r2SCAN meta-GGA run on Sr2MnO3Cl (P4/nmm), (100) surface, 5.8 Å film finished: conduction band minimum below the vacuum level = 3.22 eV
r2SCAN meta-GGA run on AlGaNP (Pmc21), (110) surface, 12.1 Å film finished: conduction band minimum below the vacuum level = 3.89 eV